DFT results

With a learned potential, in random cells that it relaxed and DFT didn't, we obtain for MgSb2Te4 (R-3m) (pair: Mg Sb) an ordering energy by a learned potential, in cells that it relaxed and DFT didn't of 9 meV per atom.